Relaxed structures from a DFT study of the reaction O-SiH(NMe2)2* + H2O → O-SiH(NMe2)(OH)* + HNMe2 (co-reactant's ligand exchange; following O-H* + SiH(NMe2)3 → O-SiH(NMe2)2* + HNMe2; the grafted Si is bonded to one O of the surface) on amorphous InGaZnO4 with 6.9 OH per nm²

They can include metastable forms, forms that only their symmetry keeps from distorting, and reference structures, such as a clean host or a free molecule. Many lattices were held, and may come from another functional. Learned potentials proposed many of the starting structures, and made any amorphous part.

A slab (4 C, 12 Ga, 28 H, 12 In, 2 N, 56 O, 1 Si and 12 Zn atoms), relaxed in r2SCAN+rVV10 with the first 49 atoms held:
127
Lattice="10.829 0 0 0.3179 10.7511 0 0 0 30" pbc="T T F"
H 6.159 1.301 6.038
H 9.985 6.903 6
O 6.706 1.677 6.732
H 1.832 8.44 6.737
O 10.09 6.826 6.95
O 8.868 9.608 7.05
H 6.772 5.285 7.134
O 2.513 8.651 7.381
H 3.297 10.146 7.561
Zn 3.717 7.121 7.902
Zn 6.086 3.032 8.03
O 6.423 4.947 7.963
O 2.601 5.678 8.016
In 7.698 0.346 8.124
Zn 0.766 6.134 8.088
Ga 9.493 8.29 8.071
O 3.888 10.652 8.162
O 5.386 7.717 8.442
O 4.489 2.702 9.114
O 0.259 7.92 9.051
O 1.716 3.176 9.243
Zn 1.709 9.127 9.236
Ga 4.83 9.322 9.173
O 7.258 2.042 9.269
In 2.622 1.39 9.402
H 9.552 5.044 9.396
O 10.501 5.272 9.447
O 8.415 7.617 9.45
O 6.345 10.305 9.376
In 3.377 4.463 9.578
In 6.727 6.307 9.645
O 9.246 10.39 9.787
O 0.994 0.127 9.881
O 3.435 8.628 10.243
In 5.629 1.426 10.6
O 8.09 4.944 10.619
O 4.987 5.459 10.582
Ga 10.218 0.599 10.681
O 9.913 2.411 10.734
Zn 8.079 2.971 10.749
In 10.23 7.105 10.838
In 7.68 9.351 10.783
In 0.573 3.853 10.89
O 3.678 0.929 11.12
O 2.184 5.177 11.183
Zn 4.381 7.154 11.381
O 6.286 7.765 11.385
O 6.467 2.804 11.964
Zn 2.419 8.978 11.968
O 0.556 8.502 11.904
O 6.593 0.074 11.982
O 1.536 2.361 12.131
O 10.407 5.538 12.216
Zn 5.666 4.564 12.283
Ga 8.68 4.983 12.449
O 9.982 0.35 12.546
O 8.752 8.312 12.505
Ga 2.892 1.192 12.866
O 3.326 7.332 12.922
Ga 7.08 7.538 13.069
Ga 10.279 9.345 13.123
O 8.894 3.281 13.18
O 7.162 5.708 13.223
In 2.317 5.437 13.275
O 3.02 10.117 13.321
In 10.775 2.205 13.505
In 6.587 1.281 13.606
O 4.253 4.577 13.629
O 4.481 1.616 13.858
Zn 4.094 8.682 14.16
O 6.011 8.42 14.256
O 1.647 1.346 14.489
O 1.038 4.078 14.523
Ga 4.668 3.21 14.769
O 1.372 6.611 14.861
O 10.742 9.577 14.907
Ga 8.419 3.433 14.998
O 7.446 0.007 15.061
O 6.608 2.969 15.08
Zn 1.836 10.323 15.245
O 9.176 5.083 15.326
H 1.839 7.351 15.302
O 9.696 2.152 15.463
Ga 0.241 5.365 15.729
H 5.58 5.786 15.72
Ga 6.89 9.252 15.671
Zn 9.222 0.344 15.769
H 3.987 6.571 15.762
O 2.911 8.764 15.766
In 1.744 2.607 16.13
O 8.147 7.983 16.134
C 4.883 6.35 16.343
O 3.747 3.196 16.353
Zn 10.159 8.459 16.42
H 3.492 8.986 16.512
Ga 8.519 6.254 16.651
H 5.342 7.28 16.678
O 5.542 9.603 16.861
H 6.405 3.203 16.987
O 10.329 6.653 17.009
H 5.47 10.546 17.046
O 1.465 0.723 17.059
O 0.942 4.271 17.18
H 4.021 4.717 17.182
H 4.885 3.133 17.338
O 10 10.152 17.441
O 7.462 5.082 17.525
N 4.51 5.565 17.543
H 0.664 0.537 17.571
O 5.814 3.323 17.76
H 2.655 6.547 17.809
H 0.41 4.265 17.981
H 9.332 10.124 18.133
C 3.559 6.329 18.383
Si 6.128 5.129 18.487
H 4.035 7.259 18.698
H 6.221 6.579 18.891
H 3.302 5.734 19.261
H 5.788 2.426 19.737
N 5.91 4.509 20.076
C 5.738 3.144 20.549
H 6.054 6.446 20.898
H 4.772 3.028 21.062
C 5.895 5.417 21.215
H 6.521 2.895 21.28
H 4.932 5.363 21.745
H 6.68 5.147 21.937

A slab (4 C, 12 Ga, 28 H, 12 In, 2 N, 56 O, 1 Si and 12 Zn atoms), relaxed in r2SCAN+rVV10 with the first 49 atoms held:
127
Lattice="10.829 0 0 0.3179 10.7511 0 0 0 30" pbc="T T F"
H 6.159 1.301 6.038
H 9.985 6.903 6
O 6.706 1.677 6.732
H 1.832 8.44 6.737
O 10.09 6.826 6.95
O 8.868 9.608 7.05
H 6.772 5.285 7.134
O 2.513 8.651 7.381
H 3.297 10.146 7.561
Zn 3.717 7.121 7.902
Zn 6.086 3.032 8.03
O 6.423 4.947 7.963
O 2.601 5.678 8.016
In 7.698 0.346 8.124
Zn 0.766 6.134 8.088
Ga 9.493 8.29 8.071
O 3.888 10.652 8.162
O 5.386 7.717 8.442
O 4.489 2.702 9.114
O 0.259 7.92 9.051
O 1.716 3.176 9.243
Zn 1.709 9.127 9.236
Ga 4.83 9.322 9.173
O 7.258 2.042 9.269
In 2.622 1.39 9.402
H 9.552 5.044 9.396
O 10.501 5.272 9.447
O 8.415 7.617 9.45
O 6.345 10.305 9.376
In 3.377 4.463 9.578
In 6.727 6.307 9.645
O 9.246 10.39 9.787
O 0.994 0.127 9.881
O 3.435 8.628 10.243
In 5.629 1.426 10.6
O 8.09 4.944 10.619
O 4.987 5.459 10.582
Ga 10.218 0.599 10.681
O 9.913 2.411 10.734
Zn 8.079 2.971 10.749
In 10.23 7.105 10.838
In 7.68 9.351 10.783
In 0.573 3.853 10.89
O 3.678 0.929 11.12
O 2.184 5.177 11.183
Zn 4.381 7.154 11.381
O 6.286 7.765 11.385
O 6.467 2.804 11.964
Zn 2.419 8.978 11.968
O 0.554 8.505 11.904
O 6.594 0.074 11.98
O 1.531 2.358 12.131
O 10.404 5.524 12.208
Zn 5.671 4.569 12.277
O 9.971 0.346 12.543
Ga 8.681 4.968 12.467
O 8.754 8.308 12.501
Ga 2.891 1.197 12.869
O 3.331 7.334 12.921
Ga 7.083 7.534 13.069
Ga 10.277 9.341 13.129
O 8.873 3.262 13.211
O 7.154 5.704 13.216
In 2.324 5.441 13.272
O 3.014 10.121 13.323
In 10.75 2.203 13.481
In 6.608 1.284 13.599
O 4.257 4.576 13.632
O 4.483 1.613 13.856
O 6.015 8.434 14.243
Zn 4.098 8.681 14.16
O 1.621 1.351 14.488
O 1.048 4.092 14.527
Ga 4.719 3.209 14.744
O 1.345 6.655 14.806
O 10.738 9.595 14.91
O 7.466 0.015 15.061
O 6.611 2.948 15.056
Ga 8.412 3.469 15.053
O 9.207 5.133 15.231
Zn 1.838 10.32 15.231
H 1.834 7.37 15.263
O 9.73 2.196 15.507
Ga 0.245 5.41 15.7
Ga 6.901 9.259 15.659
Zn 9.233 0.374 15.779
H 5.364 5.599 15.813
O 2.911 8.767 15.761
H 3.822 6.49 15.878
In 1.561 2.6 16.132
O 8.158 7.986 16.096
O 3.661 3.164 16.284
C 4.757 6.288 16.402
Zn 10.15 8.472 16.425
H 5.306 7.219 16.539
H 3.498 8.985 16.503
Ga 8.515 6.251 16.605
O 5.541 9.584 16.843
O 10.322 6.662 16.994
O 1.428 0.719 17.066
H 4.285 3.138 17.069
H 5.493 10.513 17.093
O 0.966 4.333 17.178
H 6.295 3.152 17.266
O 7.514 4.955 17.35
O 9.999 10.167 17.445
H 0.639 0.493 17.582
H 3.862 4.937 17.617
N 4.491 5.73 17.744
O 5.659 3.498 17.907
H 0.431 4.374 17.978
H 9.342 10.149 18.148
H 2.866 7.025 18.156
Si 6.234 5.079 18.438
C 3.818 6.725 18.603
H 6.493 6.573 18.661
H 4.472 7.593 18.7
H 3.648 6.286 19.586
H 5.809 2.65 19.972
N 6.222 4.703 20.123
C 6.006 3.402 20.732
H 6.664 6.676 20.689
C 6.499 5.698 21.141
H 6.884 3.093 21.317
H 5.153 3.432 21.427
H 7.39 5.432 21.728
H 5.66 5.781 21.849

A slab (4 C, 12 Ga, 28 H, 12 In, 2 N, 56 O, 1 Si and 12 Zn atoms), relaxed in r2SCAN+rVV10 with the first 49 atoms held:
127
Lattice="10.829 0 0 0.3179 10.7511 0 0 0 30" pbc="T T F"
H 6.159 1.301 6.038
H 9.985 6.903 6
O 6.706 1.677 6.732
H 1.832 8.44 6.737
O 10.09 6.826 6.95
O 8.868 9.608 7.05
H 6.772 5.285 7.134
O 2.513 8.651 7.381
H 3.297 10.146 7.561
Zn 3.717 7.121 7.902
Zn 6.086 3.032 8.03
O 6.423 4.947 7.963
O 2.601 5.678 8.016
In 7.698 0.346 8.124
Zn 0.766 6.134 8.088
Ga 9.493 8.29 8.071
O 3.888 10.652 8.162
O 5.386 7.717 8.442
O 4.489 2.702 9.114
O 0.259 7.92 9.051
O 1.716 3.176 9.243
Zn 1.709 9.127 9.236
Ga 4.83 9.322 9.173
O 7.258 2.042 9.269
In 2.622 1.39 9.402
H 9.552 5.044 9.396
O 10.501 5.272 9.447
O 8.415 7.617 9.45
O 6.345 10.305 9.376
In 3.377 4.463 9.578
In 6.727 6.307 9.645
O 9.246 10.39 9.787
O 0.994 0.127 9.881
O 3.435 8.628 10.243
In 5.629 1.426 10.6
O 8.09 4.944 10.619
O 4.987 5.459 10.582
Ga 10.218 0.599 10.681
O 9.913 2.411 10.734
Zn 8.079 2.971 10.749
In 10.23 7.105 10.838
In 7.68 9.351 10.783
In 0.573 3.853 10.89
O 3.678 0.929 11.12
O 2.184 5.177 11.183
Zn 4.381 7.154 11.381
O 6.286 7.765 11.385
O 6.467 2.804 11.964
Zn 2.419 8.978 11.968
O 0.555 8.506 11.902
O 6.595 0.075 11.979
O 1.535 2.36 12.13
O 10.405 5.525 12.209
Zn 5.671 4.569 12.277
O 9.971 0.347 12.543
Ga 8.68 4.969 12.463
O 8.755 8.308 12.501
Ga 2.894 1.197 12.87
O 3.33 7.334 12.922
Ga 7.083 7.534 13.069
Ga 10.278 9.341 13.127
O 8.88 3.265 13.207
O 7.157 5.704 13.216
In 2.322 5.441 13.272
O 3.014 10.121 13.323
In 10.755 2.199 13.479
In 6.606 1.282 13.6
O 4.256 4.576 13.631
O 4.485 1.615 13.858
O 6.015 8.436 14.241
Zn 4.098 8.682 14.161
O 1.626 1.351 14.488
O 1.045 4.091 14.53
Ga 4.721 3.212 14.746
O 1.342 6.652 14.809
O 10.739 9.594 14.907
Ga 8.417 3.459 15.044
O 7.464 0.016 15.062
O 6.614 2.95 15.056
Zn 1.837 10.321 15.231
O 9.197 5.121 15.261
H 1.831 7.368 15.266
O 9.732 2.188 15.5
Ga 0.241 5.406 15.706
Ga 6.901 9.258 15.659
Zn 9.232 0.37 15.78
H 5.371 5.598 15.827
O 2.907 8.766 15.76
H 3.835 6.5 15.855
In 1.568 2.601 16.133
O 8.158 7.985 16.095
O 3.668 3.166 16.287
C 4.757 6.295 16.399
Zn 10.153 8.469 16.42
H 5.31 7.224 16.54
H 3.494 8.983 16.503
Ga 8.513 6.254 16.627
O 5.532 9.594 16.831
O 10.325 6.664 16.997
O 1.429 0.72 17.065
H 4.295 3.158 17.073
H 5.481 10.526 17.068
O 0.967 4.331 17.182
H 6.298 3.189 17.297
O 7.498 4.997 17.411
O 9.999 10.162 17.443
H 0.644 0.496 17.587
H 3.84 4.951 17.605
N 4.462 5.748 17.739
O 5.641 3.527 17.92
H 0.435 4.371 17.983
H 2.82 7.032 18.114
H 9.339 10.136 18.143
Si 6.196 5.113 18.472
C 3.768 6.744 18.578
H 6.435 6.604 18.711
H 4.413 7.617 18.681
H 3.586 6.31 19.562
H 5.66 2.686 19.993
N 6.148 4.724 20.154
H 6.63 6.681 20.744
C 5.903 3.424 20.753
C 6.469 5.696 21.182
H 6.785 3.076 21.313
H 5.073 3.478 21.473
H 7.377 5.409 21.734
H 5.655 5.772 21.919

A slab (4 C, 12 Ga, 28 H, 12 In, 2 N, 56 O, 1 Si and 12 Zn atoms), relaxed in r2SCAN+rVV10 with the first 49 atoms held:
127
Lattice="10.829 0 0 0.3179 10.7511 0 0 0 30" pbc="T T F"
H 6.159 1.301 6.038
H 9.985 6.903 6
O 6.706 1.677 6.732
H 1.832 8.44 6.737
O 10.09 6.826 6.95
O 8.868 9.608 7.05
H 6.772 5.285 7.134
O 2.513 8.651 7.381
H 3.297 10.146 7.561
Zn 3.717 7.121 7.902
Zn 6.086 3.032 8.03
O 6.423 4.947 7.963
O 2.601 5.678 8.016
In 7.698 0.346 8.124
Zn 0.766 6.134 8.088
Ga 9.493 8.29 8.071
O 3.888 10.652 8.162
O 5.386 7.717 8.442
O 4.489 2.702 9.114
O 0.259 7.92 9.051
O 1.716 3.176 9.243
Zn 1.709 9.127 9.236
Ga 4.83 9.322 9.173
O 7.258 2.042 9.269
In 2.622 1.39 9.402
H 9.552 5.044 9.396
O 10.501 5.272 9.447
O 8.415 7.617 9.45
O 6.345 10.305 9.376
In 3.377 4.463 9.578
In 6.727 6.307 9.645
O 9.246 10.39 9.787
O 0.994 0.127 9.881
O 3.435 8.628 10.243
In 5.629 1.426 10.6
O 8.09 4.944 10.619
O 4.987 5.459 10.582
Ga 10.218 0.599 10.681
O 9.913 2.411 10.734
Zn 8.079 2.971 10.749
In 10.23 7.105 10.838
In 7.68 9.351 10.783
In 0.573 3.853 10.89
O 3.678 0.929 11.12
O 2.184 5.177 11.183
Zn 4.381 7.154 11.381
O 6.286 7.765 11.385
O 6.467 2.804 11.964
Zn 2.419 8.978 11.968
O 0.561 8.501 11.899
O 6.593 0.074 11.984
O 1.537 2.35 12.111
O 10.389 5.531 12.214
Zn 5.675 4.57 12.288
O 9.963 0.35 12.534
Ga 8.669 4.955 12.466
O 8.76 8.314 12.497
Ga 2.899 1.189 12.872
O 3.328 7.325 12.919
Ga 7.092 7.536 13.065
Ga 10.282 9.348 13.111
O 7.165 5.712 13.226
O 8.88 3.294 13.277
In 2.324 5.422 13.273
O 3.052 10.099 13.327
In 10.763 2.203 13.466
In 6.593 1.287 13.603
O 4.261 4.582 13.634
O 4.476 1.613 13.877
Zn 4.125 8.638 14.163
O 6.047 8.427 14.263
O 1.654 1.341 14.46
O 0.991 4.089 14.489
Ga 4.688 3.212 14.767
O 1.438 6.568 14.883
O 10.787 9.603 14.877
O 6.585 2.954 15.041
O 7.467 0.026 15.072
Ga 8.439 3.381 15.141
Zn 1.903 10.304 15.21
H 1.868 7.354 15.278
O 9.814 2.128 15.455
O 9.132 5.059 15.52
H 4.851 6.223 15.452
Ga 0.252 5.357 15.746
Ga 6.913 9.263 15.682
Zn 9.246 0.349 15.767
O 2.95 8.716 15.771
In 1.575 2.577 16.11
O 8.212 8.046 16.163
O 3.631 3.249 16.295
Zn 10.266 8.516 16.398
C 4.937 6.202 16.542
H 3.535 8.948 16.511
H 3.591 4.242 16.658
H 5.745 5.514 16.812
H 2.916 6.26 16.762
Ga 8.633 6.372 16.763
H 5.204 7.198 16.917
O 5.552 9.598 16.861
O 1.488 0.67 17.029
H 6.923 2.824 16.98
O 10.462 6.734 16.984
H 5.448 10.54 17.031
N 3.688 5.704 17.122
O 0.819 4.205 17.204
O 7.809 2.996 17.348
O 10.039 10.186 17.454
H 0.708 0.44 17.554
H 10.88 4.065 17.821
H 9.333 10.102 18.104
O 7.76 5.597 18.159
H 9.661 1.745 18.644
Si 7.992 4.072 18.601
C 3.683 5.764 18.584
H 2.71 5.429 18.946
H 4.458 5.095 18.97
H 3.886 6.776 18.957
N 9.633 3.802 19.1
C 10.015 2.424 19.422
H 0.279 2.345 19.467
H 7.01 3.719 19.654
H 9.905 5.773 19.79
H 0.429 4.68 20.106
C 10.165 4.754 20.081
H 9.617 2.095 20.393
H 9.788 4.559 21.096

A slab (4 C, 12 Ga, 28 H, 12 In, 2 N, 56 O, 1 Si and 12 Zn atoms), relaxed in r2SCAN+rVV10 with the first 49 atoms held:
127
Lattice="10.829 0 0 0.3179 10.7511 0 0 0 30" pbc="T T F"
H 6.159 1.301 6.038
H 9.985 6.903 6
O 6.706 1.677 6.732
H 1.832 8.44 6.737
O 10.09 6.826 6.95
O 8.868 9.608 7.05
H 6.772 5.285 7.134
O 2.513 8.651 7.381
H 3.297 10.146 7.561
Zn 3.717 7.121 7.902
Zn 6.086 3.032 8.03
O 6.423 4.947 7.963
O 2.601 5.678 8.016
In 7.698 0.346 8.124
Zn 0.766 6.134 8.088
Ga 9.493 8.29 8.071
O 3.888 10.652 8.162
O 5.386 7.717 8.442
O 4.489 2.702 9.114
O 0.259 7.92 9.051
O 1.716 3.176 9.243
Zn 1.709 9.127 9.236
Ga 4.83 9.322 9.173
O 7.258 2.042 9.269
In 2.622 1.39 9.402
H 9.552 5.044 9.396
O 10.501 5.272 9.447
O 8.415 7.617 9.45
O 6.345 10.305 9.376
In 3.377 4.463 9.578
In 6.727 6.307 9.645
O 9.246 10.39 9.787
O 0.994 0.127 9.881
O 3.435 8.628 10.243
In 5.629 1.426 10.6
O 8.09 4.944 10.619
O 4.987 5.459 10.582
Ga 10.218 0.599 10.681
O 9.913 2.411 10.734
Zn 8.079 2.971 10.749
In 10.23 7.105 10.838
In 7.68 9.351 10.783
In 0.573 3.853 10.89
O 3.678 0.929 11.12
O 2.184 5.177 11.183
Zn 4.381 7.154 11.381
O 6.286 7.765 11.385
O 6.467 2.804 11.964
Zn 2.419 8.978 11.968
O 0.561 8.502 11.898
O 6.594 0.075 11.982
O 1.536 2.348 12.107
O 10.388 5.531 12.214
Zn 5.675 4.57 12.288
O 9.962 0.351 12.534
Ga 8.669 4.953 12.467
O 8.761 8.314 12.495
Ga 2.899 1.19 12.871
O 3.326 7.326 12.918
Ga 7.093 7.536 13.065
Ga 10.282 9.349 13.11
O 7.164 5.712 13.227
O 8.877 3.29 13.277
In 2.326 5.42 13.274
O 3.046 10.101 13.327
In 10.764 2.204 13.465
In 6.595 1.29 13.6
O 4.26 4.573 13.63
O 4.477 1.61 13.874
Zn 4.122 8.641 14.16
O 6.045 8.433 14.256
O 1.656 1.344 14.459
O 0.985 4.088 14.482
Ga 4.687 3.207 14.768
O 1.474 6.551 14.913
O 10.789 9.603 14.875
O 6.585 2.953 15.043
O 7.471 0.03 15.07
Ga 8.441 3.379 15.142
Zn 1.904 10.305 15.203
H 1.903 7.34 15.306
H 4.741 6.252 15.421
O 9.818 2.127 15.455
O 9.136 5.057 15.514
Ga 0.257 5.356 15.746
Ga 6.916 9.267 15.674
Zn 9.25 0.349 15.768
O 2.952 8.719 15.771
In 1.571 2.576 16.11
O 8.217 8.045 16.137
O 3.63 3.24 16.295
Zn 10.27 8.515 16.395
C 4.91 6.217 16.5
H 3.539 8.953 16.508
H 3.606 4.226 16.68
H 5.752 5.545 16.693
Ga 8.629 6.374 16.748
H 2.909 6.22 16.875
H 5.181 7.214 16.872
O 5.557 9.59 16.858
O 1.485 0.668 17.026
H 6.93 2.817 16.969
O 10.457 6.733 16.98
H 5.471 10.525 17.071
O 0.825 4.207 17.205
N 3.721 5.68 17.165
O 7.813 2.995 17.342
O 10.041 10.182 17.455
H 0.705 0.436 17.553
H 10.881 4.068 17.817
O 7.741 5.601 18.137
H 9.338 10.097 18.107
Si 7.987 4.081 18.587
C 3.832 5.713 18.623
H 9.658 1.76 18.671
H 4.664 5.074 18.931
H 4.023 6.726 19.001
N 9.631 3.827 19.086
H 2.909 5.328 19.059
C 10.013 2.454 19.436
H 0.277 2.375 19.483
H 7.01 3.725 19.644
H 9.902 5.812 19.736
C 10.162 4.799 20.049
H 0.426 4.725 20.075
H 9.613 2.146 20.414
H 9.783 4.626 21.066

A slab (4 C, 12 Ga, 28 H, 12 In, 2 N, 56 O, 1 Si and 12 Zn atoms), relaxed in r2SCAN+rVV10 with the first 49 atoms held:
127
Lattice="10.829 0 0 0.3179 10.7511 0 0 0 30" pbc="T T F"
H 6.159 1.301 6.038
H 9.985 6.903 6
O 6.706 1.677 6.732
H 1.832 8.44 6.737
O 10.09 6.826 6.95
O 8.868 9.608 7.05
H 6.772 5.285 7.134
O 2.513 8.651 7.381
H 3.297 10.146 7.561
Zn 3.717 7.121 7.902
Zn 6.086 3.032 8.03
O 6.423 4.947 7.963
O 2.601 5.678 8.016
In 7.698 0.346 8.124
Zn 0.766 6.134 8.088
Ga 9.493 8.29 8.071
O 3.888 10.652 8.162
O 5.386 7.717 8.442
O 4.489 2.702 9.114
O 0.259 7.92 9.051
O 1.716 3.176 9.243
Zn 1.709 9.127 9.236
Ga 4.83 9.322 9.173
O 7.258 2.042 9.269
In 2.622 1.39 9.402
H 9.552 5.044 9.396
O 10.501 5.272 9.447
O 8.415 7.617 9.45
O 6.345 10.305 9.376
In 3.377 4.463 9.578
In 6.727 6.307 9.645
O 9.246 10.39 9.787
O 0.994 0.127 9.881
O 3.435 8.628 10.243
In 5.629 1.426 10.6
O 8.09 4.944 10.619
O 4.987 5.459 10.582
Ga 10.218 0.599 10.681
O 9.913 2.411 10.734
Zn 8.079 2.971 10.749
In 10.23 7.105 10.838
In 7.68 9.351 10.783
In 0.573 3.853 10.89
O 3.678 0.929 11.12
O 2.184 5.177 11.183
Zn 4.381 7.154 11.381
O 6.286 7.765 11.385
O 6.467 2.804 11.964
Zn 2.419 8.978 11.968
O 0.561 8.511 11.884
O 6.599 0.075 11.976
O 1.522 2.35 12.13
O 10.386 5.518 12.213
Zn 5.676 4.575 12.288
O 9.961 0.365 12.542
Ga 8.67 4.925 12.483
O 8.769 8.315 12.489
Ga 2.895 1.189 12.866
O 3.33 7.327 12.919
Ga 7.106 7.532 13.061
Ga 10.29 9.357 13.103
O 7.169 5.708 13.231
In 2.309 5.434 13.269
O 3.041 10.1 13.335
O 8.886 3.302 13.364
In 10.757 2.228 13.511
In 6.647 1.305 13.578
O 4.234 4.562 13.613
O 4.494 1.583 13.834
Zn 4.138 8.634 14.161
O 6.056 8.416 14.263
O 1.662 1.359 14.484
O 1.016 4.077 14.525
Ga 4.714 3.181 14.705
O 1.325 6.641 14.795
O 6.588 2.981 14.945
O 10.833 9.629 14.858
O 7.519 0.023 15.021
Zn 1.95 10.31 15.209
Ga 8.392 3.395 15.274
H 1.878 7.302 15.267
O 9.799 2.152 15.544
O 9.173 5.068 15.589
Ga 6.977 9.261 15.641
Zn 9.298 0.332 15.727
Ga 0.287 5.368 15.746
H 6.057 5.558 15.719
O 2.958 8.691 15.759
H 4.347 5.924 15.928
O 8.333 8.059 15.998
In 1.611 2.576 16.148
O 3.727 3.08 16.283
C 5.311 5.897 16.45
Zn 10.353 8.532 16.371
H 3.506 8.84 16.544
Ga 8.676 6.435 16.754
H 5.551 6.924 16.761
H 4.148 3.706 16.932
O 5.701 9.52 16.923
O 10.515 6.765 17.039
O 1.526 0.674 17.054
H 5.507 10.454 17.059
H 7.3 1.182 17.229
O 1.024 4.299 17.162
H 5.837 2.163 17.27
O 10.096 10.19 17.438
H 0.735 0.434 17.561
N 7.634 3.243 17.599
N 5.235 4.987 17.607
C 6.812 2.02 17.735
H 9.402 2.15 17.992
H 0.854 4.555 18.098
H 3.245 5.526 18.064
H 9.414 10.101 18.111
H 9.552 3.894 18.23
O 7.777 5.902 18.227
Si 6.788 4.638 18.326
C 8.889 3.041 18.364
C 4.223 5.495 18.557
H 10.973 6.267 18.604
H 6.674 1.756 18.794
H 4.46 6.509 18.906
H 8.688 2.907 19.438
H 4.145 4.833 19.421
O 0.441 5.689 19.355
H 6.525 4.263 19.737
H 10.486 5.574 19.902

A slab (4 C, 12 Ga, 28 H, 12 In, 2 N, 56 O, 1 Si and 12 Zn atoms), relaxed in r2SCAN+rVV10 with the first 49 atoms held:
127
Lattice="10.829 0 0 0.3179 10.7511 0 0 0 30" pbc="T T F"
H 6.159 1.301 6.038
H 9.985 6.903 6
O 6.706 1.677 6.732
H 1.832 8.44 6.737
O 10.09 6.826 6.95
O 8.868 9.608 7.05
H 6.772 5.285 7.134
O 2.513 8.651 7.381
H 3.297 10.146 7.561
Zn 3.717 7.121 7.902
Zn 6.086 3.032 8.03
O 6.423 4.947 7.963
O 2.601 5.678 8.016
In 7.698 0.346 8.124
Zn 0.766 6.134 8.088
Ga 9.493 8.29 8.071
O 3.888 10.652 8.162
O 5.386 7.717 8.442
O 4.489 2.702 9.114
O 0.259 7.92 9.051
O 1.716 3.176 9.243
Zn 1.709 9.127 9.236
Ga 4.83 9.322 9.173
O 7.258 2.042 9.269
In 2.622 1.39 9.402
H 9.552 5.044 9.396
O 10.501 5.272 9.447
O 8.415 7.617 9.45
O 6.345 10.305 9.376
In 3.377 4.463 9.578
In 6.727 6.307 9.645
O 9.246 10.39 9.787
O 0.994 0.127 9.881
O 3.435 8.628 10.243
In 5.629 1.426 10.6
O 8.09 4.944 10.619
O 4.987 5.459 10.582
Ga 10.218 0.599 10.681
O 9.913 2.411 10.734
Zn 8.079 2.971 10.749
In 10.23 7.105 10.838
In 7.68 9.351 10.783
In 0.573 3.853 10.89
O 3.678 0.929 11.12
O 2.184 5.177 11.183
Zn 4.381 7.154 11.381
O 6.286 7.765 11.385
O 6.467 2.804 11.964
Zn 2.419 8.978 11.968
O 0.56 8.514 11.883
O 6.6 0.075 11.973
O 1.525 2.359 12.153
O 10.388 5.519 12.215
Zn 5.678 4.577 12.283
O 9.973 0.372 12.547
Ga 8.672 4.924 12.485
O 8.768 8.316 12.491
Ga 2.897 1.195 12.869
O 3.329 7.33 12.917
Ga 7.104 7.53 13.061
Ga 10.288 9.362 13.099
O 7.167 5.707 13.226
In 2.301 5.431 13.27
O 3.027 10.109 13.337
O 8.889 3.302 13.365
In 10.769 2.243 13.544
In 6.655 1.308 13.573
O 4.23 4.561 13.603
O 4.499 1.575 13.83
Zn 4.137 8.633 14.158
O 6.053 8.407 14.266
O 1.674 1.373 14.529
O 1.005 4.087 14.549
Ga 4.716 3.18 14.688
O 1.325 6.651 14.775
O 6.585 2.979 14.945
O 10.825 9.63 14.859
O 7.507 0.019 15.013
H 1.874 7.312 15.25
Zn 1.939 10.299 15.183
Ga 8.385 3.404 15.273
O 9.781 2.152 15.555
O 9.138 5.081 15.589
Ga 6.962 9.263 15.648
Zn 9.277 0.33 15.712
Ga 0.254 5.403 15.736
H 6.016 5.552 15.717
O 2.959 8.696 15.755
H 4.303 5.916 15.924
O 8.31 8.081 16.054
In 1.632 2.574 16.207
O 3.744 3.069 16.27
C 5.268 5.89 16.444
Zn 10.348 8.526 16.377
H 3.511 8.858 16.534
Ga 8.68 6.445 16.788
H 5.51 6.915 16.757
H 4.159 3.705 16.918
O 5.654 9.608 16.883
H 5.439 10.548 16.882
O 10.511 6.761 17.016
O 1.462 0.618 17.095
O 0.97 4.305 17.15
H 7.328 1.186 17.267
H 5.85 2.142 17.252
O 10.111 10.206 17.425
H 0.594 0.352 17.459
N 7.614 3.258 17.614
N 5.192 4.98 17.603
C 6.814 2.024 17.747
H 9.418 2.222 17.992
H 3.21 5.535 18.05
H 0.936 4.473 18.095
H 9.462 10.134 18.131
O 7.711 5.926 18.22
H 9.498 3.964 18.282
Si 6.752 4.648 18.326
C 8.87 3.081 18.386
H 2.186 1.453 18.484
C 4.184 5.495 18.55
H 6.656 1.767 18.806
O 2.411 2.335 18.866
H 4.428 6.508 18.9
H 3.366 2.318 18.986
H 4.097 4.836 19.417
H 8.665 2.912 19.454
H 6.47 4.268 19.733
